At the PBE level, a (100)-oriented PtCu2 surface (#12) (15.8 Å thick film) shows a density of states within about 0.2 eV of the Fermi energy of 0.507 states/eV per atom.
According to PBE, a (111)-oriented YPb3 surface (#221) (8.5 Å thick film) (remark: doubtful) has a density of states within about 0.2 eV of the Fermi energy of 0.446 states/eV per atom.